initially bare AlN(10-10), after adsorbing 1.1 HBr per nm², 0.93 nm² cell by r2SCAN+rVV10 => mean Bader charge (added H bonded to 1 N) 0.37 e, mean H-N bond length (added H bonded to 1 N) 1.022 Å
a rearranged form of fluorinated rutile TiO2(110), with terminal F and bridging F, after adsorbing 3.5 HF per nm², 1.15 nm² cell by r2SCAN+rVV10 (remark: a rebuilt layer, which a real surface needn't reach; sensitive to the slab's thickness) => mean Bader charge (added F bonded to 1 Ti) -0.64 e, mean F-Ti bond length (added F bonded to 1 Ti) 1.799 Å
rearranged F-bearing amorphous HfO2 surface at an adsorbed HF coverage of 5.0 nm⁻², 1.20 nm² surface cell by r2SCAN+rVV10 (remark: a rebuilt layer, which a real surface needn't reach; one patch of a glass that a learned potential made) => mean Bader charge (added H bonded to 1 O) 0.65 e, mean H-O bond length (added H bonded to 1 O) 0.978 Å
rearranged OH-bearing amorphous Al2O3 slab with 5.4 Cl atoms per nm² in place of OH, 1.11 nm² surface cell by r2SCAN+rVV10 (remark: a rebuilt layer, which a real surface needn't reach; one patch of a glass that a learned potential made) => mean Bader charge (added Cl bonded to 1 Al) -0.83 e, mean Cl-Al bond length (added Cl bonded to 1 Al) 2.119 Å
silicon (110) surface, fully hydrogen-terminated with one H per top Si atom, after adsorbing 1.6 HCl per nm², 1.25 nm² surface cell by r2SCAN+rVV10 (remark: a rebuilt layer, which a real surface needn't reach) => mean Bader charge (added H bonded to 1 Si) -0.67 e, mean H-Si bond length (added H bonded to 1 Si) 1.477 Å